DFT results

At the r²SCAN level, Ti4CrWAl2Ga2 in Pm (4 + 4 superlattice) shows a density of states within about 0.4 eV of the Fermi energy of 0.604 states/eV per atom and a spin polarisation of the electronic states near the Fermi level of -16.82 %.
At the MS-PBEl level, CsRbAg2Cd2Se4 in P-4m2 (2 + 2 superlattice) shows a conduction-band effective mass of 0.20 m0.
At the HISS level, rhombohedral ScCsO$_2$ in R$\bar{3}$m shows a volume of 15.9 Å³ per atom.
According to rev-vdW-DF2, trigonal VHfSe$_4$ in P$\bar{3}$m1 (m/n superlattice, m = 1, n = 1) has a volume of 22.3 Å³ per atom.
At the r²SCAN level, hexagonal SnAlTi$_6$ in P$\bar{6}$m2 (m/n superlattice, m = 1, n = 1) shows a formation energy of -0.31 eV/atom.
According to TASK, tetragonal MgCaCs$_2$Sb$_2$ in P$\bar{4}$m2 (remark: doubtful) has a hole effective mass m$_h$* harmonically averaged over directions of 1.015 m0.
At the TM level, hexagonal AuMgB$_4$ in P6/mmm (m/n superlattice, m = 1, n = 1) shows a volume of 9.7 Å³ per atom.
At the r²SCAN level, monoclinic MoReVNbB$_4$ in Cm (m/n superlattice, m = 1, n = 1) shows a calculated band gap of 0.00 eV.